Simulation summary

According to rev-vdW-DF2, H2O* + Cl* → HCl* + OH* over Ru(0001) at an Cl precoverage of 5.9 per nm² (slab cell with a surface area of 1.02 nm²) (remark: this method missed its lab check on clean surfaces' barriers; the clean surface's value is doubtful) has a difference in gas-referenced transition-state energy between the covered and clean surfaces (covered − clean) of 0.40 eV.